With r²SCAN+rVV10, we obtain for the added Al atom (originally bonded to 5 F) carrying 1 PMe3 on α-AlF<sub>3</sub>(01-12) with a single AlF<sub>3</sub> ad-unit (1.92 nm² cell) (remark: a state may be metastable) an atoms-in-molecules (AIM) Bader charge of Al of 2.58 e, an overall QTAIM (Bader) charge of the ligands of 0.14 e, a distance the Al atom is displaced outwards of 0.37 Å, a shortest bond distance from the Al atom to the surface of 1.82 Å and a remaining surface coordination of the Al atom, ligands excluded of 3.
With r²SCAN+rVV10, we obtain for the etch step (*Si)3Si(CH3) + H2O(g) → (*Si)2Si(CH3)(OH) + *SiH (H2O breaking the Si-Si back bond) on Si(111) surface with each topmost Si atom capped by a single CH<sub>3</sub> (1.15 nm² cell) a vibrational zero-point correction to ΔE‡ with respect to the pre-reaction adsorption complex of -0.04 eV, a zero-point vibrational energy (ZPVE) contribution to the transition state energy relative to isolated reactants of -0.02 eV, a ZPE correction to the reactant adsorption energy of 0.02 eV and a vibrational zero-point correction to the product energy with respect to the infinitely separated reactants of 0.04 eV.
With rev-vdW-DF2, we obtain for SiBrCH<sub>3</sub>_ads on tungsten (110) (remark: some starts fell apart, so it may be short-lived) a net Bader charge of the adsorbate of -0.19 e, a Δφ on adsorption at 1.14 nm² per adsorbate of -0.52 eV and a harmonic ν<sub>max</sub> of the adsorbate of 3013 1/cm.
Calculations on the reaction CoCp(CO)2 → CoCp(CO)2* (between the inhibitors; CoCp(CO)2 = dicarbonyl(cyclopentadienyl)cobalt) at a full inhibitor layer of bis(dimethylamino)dimethylsilane (bound by SiMe2(NMe2)2 → SiC6H17N2* + ½ H2; 1.9 per nm²) on bare Ru(0001) (1.57 nm² cell) with optB88-vdW//r²SCAN+rVV10 (remark: not checked against measurements; the inhibitors move aside, over an unknown barrier) yield a reaction energy from the separated reactants to the adsorbed products of -1.46 eV.
With DD-PBE0, we obtain for a +2 charged peroxide defect (self-trapped holes) in amorphous indium gallium zinc oxide (In:Ga:Zn = 1:2:1) (on atoms within a few Å of an O site at the top of the valence band, originally bonded to Zn at 1.89 Å, Zn at 1.92 Å, Zn at 1.94 Å) (remark: a learned potential made the glass; not checked against measurements, and a related check on crystals missed; one site in one model; includes a lasting rearrangement of the glass) a (+2/0) CTL below the CBM of 2.51 eV and a (+2/0) CTL above the VBM of 1.37 eV.
Calculations on an O atom (bonded to Ru, and to Ga of the surface) of intact adsorbed RuO4 on clean amorphous InGaZnO<sub>4</sub> surface (coverage 0.86 per nm²) with r²SCAN ΔSCF on r²SCAN+rVV10 geometries (remark: its lab check passed, but had no case like this; one small patch, and a learned potential made the glass; less sure, as electrons probably drifted into a level that the hole pulls down) yield an O 1s BE (vs. E<sub>vac</sub> of the adsorbate-free surface, one-point calibration to experiment) of 536.36 eV, an E<sub>B</sub>(O 1s) − E<sub>B</sub>(substrate O 1s) of 0.32 eV and a final-state contribution to the O 1s core-level shift relative to the substrate peak of -1.49 eV.
With RPBE on r²SCAN geometries, we obtain for a Si atom occupying a Ti lattice site in TiN (Fm-3m, cubic) (rich limits set by the pure elements or spontaneous vacancies, ignoring other compounds) (remark: not checked against measurements) a dissolution energy of Si from bulk Si (Ti-rich) of 2.56 eV and a dissolution energy of Si from bulk Si (N-rich) of 0.79 eV.
With transition-state theory with Eckart tunneling on ωB97M-V//ωB97X-D3(BJ), we obtain for the gas-phase silylation Ta((CH3)3CN)(N(CH3)2)3 + Si2H6 → Ta((CH3)3CN)(N(CH3)2)2(SiH3) + SiH3N(CH3)2 (remark: not checked against measurements) a log₁₀ reaction probability per collision (100 °C, high-pressure limit) of -14.9, a log₁₀ reaction probability per collision (200 °C, high-pressure limit) of -13.2, a log₁₀ reaction probability per collision (300 °C, high-pressure limit) of -12.0 and a log₁₀ reaction probability per collision (400 °C, high-pressure limit) of -11.2.
With HSE06, we obtain for B on Si's site next to B on Si's site in 4H-SiC (P63mc) (4H polytype, charge -1, spin 1/2, on the hexagonal site of Si and the hexagonal site of Si, about C1 symmetry, nucleus: C with 4 Si at 1.88 to 1.89 Å, 2.95 Å from the atom with the most spin) an A<sub>iso</sub>(¹³C) of 12.6 MHz, an anisotropic ¹³C HFC A<sub>aniso</sub> (A∥ = A<sub>iso</sub> + 2A_aniso) of 3.57 MHz, a local spin population from Voronoi analysis of 0.032 electrons, a PAW-sphere s spin population of the atom of 0.002 electrons and a PAW-sphere p spin population of the atom of 0.018 electrons.
Calculations on one Ar atom in densified SiO<sub>2</sub> glass (at one cell's lowest site, centred 2.77 Å from the nearest atom of the undisturbed glass, closest contact Ar to O 2.89 Å) with r²SCAN+rVV10 (remark: not checked against measurements; the glass is a bond-switching model) yield an energy of solution from the gas phase (negative if energetically favourable) of 0.03 eV and a ΔZPE of dissolution of 0.02 eV.
With r2SCAN, we obtain for Si migration by the vacancy mechanism in Mo (Im-3m) (on Mo's site, paired with a vacancy of Mo) (remark: not checked against measurements) a barrier to long-range 3D migration of 1.37 eV, a highest transition-state energy among the impurity hops, referenced to the ground-state impurity–vacancy complex of 0.58 eV and a binding energy of the solute–vacancy pair (positive values mean binding) of 0.16 eV.
With r²SCAN with HSE06 band edges, we obtain for a Hf atom occupying a Ga lattice site in zinc blende GaAs (with the pure elements as reservoirs) (remark: not checked against measurements) an energy of defect formation with the Fermi level at the gap centre of 0.61 eV and a favoured charge state with the Fermi energy at the middle of the band gap of 1 e.
Calculations on the gas-phase dissociative ionization e⁻ + MnO2Cl → MnOCl + O⁺ + 2 e⁻ with PBE0-D3(BJ)//ωB97X-D3(BJ) (remark: not checked against measurements; a ground state's spin is unsure) yield a thermochemical onset at 0 K of 17.12 eV.
With scalar-relativistic r²SCAN, we obtain for an isolated pair of neutral Zn and Hg atoms (lowest electronic state found) a highest occupied molecular orbital energy at a separation of 2.4 Å of -5.17 eV, a highest occupied molecular orbital energy at a separation of 2.6 Å of -5.35 eV and a highest occupied molecular orbital energy at a separation of 2.8 Å of -5.53 eV.
With rev-vdW-DF2//r²SCAN+rVV10, we obtain for the reaction N-SiH3* + NH3 + NH3 → N-SiH2(NH2)* + H2 + NH3 (co-reactant's ligand exchange; following N-H* + SiH3(NiPr2) → N-SiH3* + HNiPr2; the grafted Si is bonded to one NH of the surface) on β-Si<sub>3</sub>N<sub>4</sub>(0001) substrate with reactive-site densities of 6.0 NH<sub>2</sub>/nm² and 6.0 NH/nm² (1.50 nm² cell) (remark: not checked against measurements) a coadsorption energy E<sub>co</sub>-ads of both molecules before they react, negative if bound of -0.66 eV, a reaction energy from separated reactants to separated products of -0.47 eV, an E<sub>rxn</sub> with the gaseous product still adsorbed, relative to the separated reactants of -0.86 eV and a total desorption energy of the two gaseous products of 0.39 eV.
With r²SCAN-D4//ωB97X-D3(BJ), we obtain for gaseous Ti(NH2)(NMe2) (name: amido(dimethylamido)titanium) (remark: not checked against measurements; a structure keeps a stray imaginary mode) a vertical ionization energy of 6.10 eV, an adiabatic ionization potential of 6.05 eV, an E(neutral) − E(anion) with both at the neutral equilibrium geometry of 0.16 eV and an EA (adiabatic) of 0.21 eV.
Calculations on a Ga atom (with a share of the trapped electrons; neighbours O at 1.83, 1.87 and 1.93 Å; nearest metal Zn at 2.74 Å; 1.57 Å from the defect) at an O vacancy (charge 0; the missing O was bonded to 1 In, 1 Ga and 2 Zn; nearest metals Ga at 1.6 Å, In at 1.7 Å, Zn at 2.4 Å, Zn at 2.5 Å and Zn at 3.5 Å) in a-In–Ga–Zn–O with cation ratio In:Ga:Zn = 4:1:1 with HSE06 ΔSCF on r²SCAN geometries (remark: not checked against measurements; a learned potential made the glass) yield a Ga 2p core-level binding energy shift relative to the Ga average in the defect-free film of -0.35 eV.
With TASK, we obtain for Sn on Ga's site near the interface of amorphous Al2O3 on amorphous InGa3Zn2O8 (6.3 Å into the amorphous InGa3Zn2O8 from interface 1) (remark: one site in one model; shallow levels aren't counted) a q for E<sub>VBM</sub> ≤ E<sub>F</sub> ≤ E<sub>CBM</sub> in a-InGa<sub>3</sub>Zn<sub>2</sub>O<sub>8</sub> of 1 e.
Calculations on an In atom (neighbours O at 2.15, 2.18, 2.18, 2.18 and 2.31 Å; H at 1.89 Å; nearest metal Ga at 3.02 Å; 1.89 Å from the defect) at interstitial H (charge -1; as H on metal; nearest metals In at 1.9 Å, In at 1.9 Å, Zn at 3.0 Å, Ga at 3.3 Å and In at 3.4 Å) in a-In–Ga–Zn–O with cation ratio In:Ga:Zn = 2:2:1 with r2SCAN (remark: not checked against measurements; a learned potential made the glass; usually not the lowest form at this charge; without the cell's charged background, about 0.2 eV higher per unit of positive charge; with the core hole its sign may differ) yield an initial-state contribution to the In 1s binding energy shift from the average over In atoms in the defect-free film of 0.03 eV and a defect-induced initial-state shift in the In 1s binding energy of the same atom of -0.35 eV.
Calculations on an isolated neutral Ti–As atom pair (lowest electronic state found, classical scattering by the repulsive part of the potential, As striking Ti at rest, by laboratory energy) with scalar-relativistic r²SCAN (remark: not checked against measurements) yield a nuclear stopping cross section per target atom at a projectile energy of 257 eV of 463 eV Å², a nuclear stopping cross section per target atom at a projectile energy of 770 eV of 841 eV Å², a nuclear stopping cross section per target atom at a projectile energy of 2565 eV of 1400 eV Å² and a nuclear stopping cross section per target atom at a projectile energy of 7696 eV of 2110 eV Å².
Calculations on an isolated pair of neutral B and Tc atoms (lowest electronic state found, relative to the separate atoms) with scalar-relativistic LDA (remark: not checked against measurements) yield a potential energy of interaction with the atoms 0.4 Å apart of 864.1 eV, a potential energy of interaction with the atoms 0.45 Å apart of 621.7 eV, a potential energy of interaction with the atoms 0.5 Å apart of 458.3 eV, a potential energy of interaction with the atoms 0.6 Å apart of 262.1 eV, a potential energy of interaction with the atoms 0.7 Å apart of 152.9 eV and a potential energy of interaction with the atoms 0.8 Å apart of 88.42 eV.
With a collision-limit estimate on ωB97M-V//PBE0-D3(BJ) with Lindemann falloff, we obtain for the gas-phase reaction SiBr2(CH3)2 → SiBr2CH3 + CH3 (remark: not checked against measurements) a log10(k<sub>max</sub> / s⁻¹) at 300 °C in 100 Pa N<sub>2</sub>, with k<sub>max</sub> an upper bound on the rate constant of -16.6.
With CCSD(T)//ωB97X-D3(BJ), we obtain for the gas-phase dissociation Sn(NMe2) → Sn + NMe2 (remark: not checked against measurements; an atom's spin-orbit lowering may be too small) a BDE at 0 K of 2.58 eV.
With RPBE on rescaled rev-vdW-DF2 geometries, we obtain for Pd substituting for one Ni atom at a depth of 1.7 Å in Ni/Si-terminated NiSi(111) (axes b < a < c) (remark: the same calculation in rev-vdW-DF2 missed its lab check on pure metals) a Pd_Ni defect formation energy (μ_Pd from solid Pd, μ_Ni from ferromagnetic bulk Ni) of 0.14 eV and an energy of segregation from the corresponding site 4.0 Å deep to this site (negative if favorable) of -0.07 eV.